Simulation summary

N_O in the TaN(001)/a-SiO2/TaN(001) stack with 4.0 excess O per nm² (amorphous SiO2 region, 9.5 Å away from the last atomic plane of the electrode at interface 1, bonded to 2×Si, 8.0×10¹³ cm⁻²) was studied in DFT-r2SCAN (remark: one site in one model; a level is partly filled, so the charge isn't a whole one), where its number of electrons donated to the metal gate by the defect, Bader partitioning equals -0.31 and its QTAIM atomic charge of N equals -2.17 e.
Within DFT-HSE06, interstitial H in zinc-blende ZnSe (space group F-43m) (net spin 0 μB at charge +1 and 1 μB at charge 0) (remark: one charge is never the lowest (negative U)) is found to have a (0/+1) level relative to the valence band maximum of 2.23 eV and a (0/+1) level's depth below the conduction band minimum of 0.19 eV.
Within LAK on r2SCAN geometries, an O atom (bonded to 1 In, 1 Ga and 2 Zn; to 1 In, 1 Ga and 1 Zn without the defect; 2.96 Å from the defect) at an O vacancy with one H 2.7 Å away (charge -1; as H on metal; the missing O was bonded to 2 In and 1 Ga; the metals nearest to the vacant site are In at 1.5 Å, Ga at 1.7 Å, In at 2.9 Å, Zn at 3.2 Å and In at 3.3 Å) in amorphous multicomponent oxide with In, Ga and Zn cations in a mole ratio of 3:1:1 (remark: such values missed their lab check; a learned potential made the glass; metals trap two of the electrons, and in HSE06 such forms are almost never as stable as charge +1; includes a lasting rearrangement of the glass) is found to have a C_Q(¹⁷O) of 4.38 MHz.
The (Si_Al–Sc_Al) defect complex in wurtzite AlN (charge 0, spin 1/2, about C1 symmetry, nucleus: Sc with 4 N at 2.05 to 2.13 Å, part of the defect and with the most spin) was studied in DD-PBE0 on HSE06 geometries (remark: transition-metal guests' couplings missed their lab check; the orbital term is left out, and may be large), where its scandium-45 isotropic hyperfine constant equals 70.3 MHz and its axial anisotropic part b of the scandium-45 hyperfine tensor (A∥ = a + 2b) equals 35.8 MHz.